First-principles data

C16H20MnN10O4S2 (P-1, No. 2) by r²SCAN+rVV10 => V/N 10.1 Å^3/atom
C8H12O8Si (P-421c) by r²SCAN+rVV10 => energy spacing of the two uppermost valence bands 0.00 eV
K2P2S7Sc (P-1, No. 2) by r²SCAN+rVV10 => calculated band-gap energy 2.43 eV
lithium gallium iodide LiGaI4 (P2_1/c, No. 14) by hybrid DFT (HSE06) => calculated minimum vertical gap between the valence and conduction bands 3.49 eV, calculated electronic band gap Eg with SOC included 3.07 eV, calculated minimum direct band gap with spin-orbit coupling 3.18 eV
SrAg2TeSe4 (Imma) by r²SCAN+rVV10 => reflectance at a wavelength of 450 nm 64 %, reflectance at a wavelength of 550 nm 61 %, reflectance at a wavelength of 633 nm 61 %, reflectance at a wavelength of 650 nm 60 %
intermetallic Ta2Pt9Zn (P4/mmm, No. 123) by DFT (r2SCAN) => calculated electronic band gap Eg with SOC included 0.00 eV
cesium indium tin bromide Cs2InSn2Br7 (I4/mmm, No. 139) by r²SCAN+rVV10 => minimum tin–bromine bond distance d_min 2.87 Å, minimum cesium–bromine bond distance d_min 3.54 Å, minimum indium–bromine bond distance d_min 3.89 Å
C8H6BrN (P-1, No. 2) by hybrid DFT (HSE06) => calculated band-gap energy 4.41 eV
sodium protactinium neptunium selenide NaPaNpSe4 (Imma, No. 74) by r²SCAN+rVV10 => calculated minimum vertical gap between the valence and conduction bands 0.51 eV, calculated electronic band gap Eg with SOC included 0.33 eV
Y3Ag5Al6 (Immm) by DFT (r2SCAN) => Y 4d PDOS per atom integrated over occupied states 2.2, band center ε_4d − EF of occupied Y states -2.14 eV, Ag 4d PDOS per atom integrated over occupied states 9.7, band center ε_4d − EF of occupied Ag states -5.69 eV, Al 3p PDOS per atom integrated over occupied states 2.5, band center ε_3p − EF of occupied Al states -3.11 eV
intermetallic Ti2IrAl (F-43m, No. 216) by DFT (r2SCAN) => Ti 3d PDOS per atom integrated over occupied states 2.9, band center ε_3d − EF of occupied Ti states -1.74 eV, Ir 5d PDOS per atom integrated over occupied states 8.0, band center ε_5d − EF of occupied Ir states -3.29 eV, Al 3p PDOS per atom integrated over occupied states 2.6, band center ε_3p − EF of occupied Al states -3.11 eV
C10H20Cl2N4Pd (P2_1/c, No. 14) by r²SCAN+rVV10 => effective mass of electrons 40.00 mₑ
Ce2N2Se (P-3m1, No. 164) by DFT (r2SCAN) => me* (DOS) 4.0 mₑ, effective conduction band density of states (300 K) 2e+20 per cm³, energy distance from the lowest conduction band to the next 0.19 eV, effective mass of holes 1.5 mₑ, density of states effective mass of holes 4.4 mₑ, 300 K effective density of valence-band states NV 2.3e+20 per cm³
C21H16N2 (P-1, No. 2) by hybrid DFT (HSE06) => calculated minimum vertical gap between the valence and conduction bands 4.23 eV, calculated electronic band gap Eg with SOC included 4.15 eV
rubidium cadmium nickel fluoride Rb3Cd2NiF9 (P-3m1, No. 164) by r²SCAN+U => average atomic basin volume of rubidium from Bader analysis 23.9 Å3, average atomic basin volume of cadmium from Bader analysis 13.6 Å3, average atomic basin volume of nickel from Bader analysis 8.7 Å3, average atomic basin volume of fluorine from Bader analysis 14.4 Å3
intermetallic LaIr4Ga (P6/mmm, No. 191) by DFT (r2SCAN) => plasma frequency 3.40 eV, root-mean-square Fermi velocity 3.62 ×10⁵ m/s, ρ0 × λ 16.6 ×10⁻¹⁶ Ω m², lowest Drude plasma frequency 3.01 eV, largest principal plasma frequency 4.07 eV, best-axis ρλ 13.2 ×10⁻¹⁶ Ω m²
Ge3SiZr5 (P6_3/mcm, No. 193) by DFT (r2SCAN) => DOS(EF) 0.44 per eV per atom
rubidium dysprosium uranium sulfide Rb2Dy2US6 (C2/m, No. 12) by r²SCAN+rVV10 => net magnetic moment excluding 4f moments 0.00 μB per formula unit
Sb2Te (Cmcm) by r²SCAN+rVV10 => Fermi-level DOS projected onto Sb 5s orbitals (per eV per Sb atom) 0.058, Fermi-level DOS projected onto Sb 5p orbitals (per eV per Sb atom) 0.39, Fermi-level DOS projected onto Te 5s orbitals (per eV per Te atom) 0.035, Fermi-level DOS projected onto Te 5p orbitals (per eV per Te atom) 0.47
C16H19IO3S (P-1, No. 2) by r²SCAN+rVV10 => me* (DOS) 3.2 mₑ, effective conduction band density of states (300 K) 1.4e+20 per cm³, energy distance from the lowest conduction band to the next 0.18 eV, effective mass of holes 3.0 mₑ, density of states effective mass of holes 6.5 mₑ, 300 K effective density of valence-band states NV 4.1e+20 per cm³
indium chromium fluoride In3CrF6 (P4/mnc, No. 128) by hybrid DFT (HSE06) => magnitude of the largest Cr magnetic moment within atomic spheres 2.44 μ_B
cubic F6MnRb2 by r²SCAN+U => mean local plus induced spin moment per Mn atom 3 μ_B
CNd2O5 (Cmcm, No. 63) by DFT (r2SCAN) => enthalpy of formation -2.97 eV/atom
SrNiZn (P-6m2) by DFT (r2SCAN) => unscreened plasma energy of the conduction electrons 4.75 eV, unscreened plasma energy (minimum over polarisation directions) 3.71 eV, ħω of the lowest plasmon 6.15 eV, localized surface plasmon resonance quality factor −ε1/ε2 at 633 nm 0.30, solar energy absorption of an opaque layer 39 %, T_vis of a 10 nm film 31 %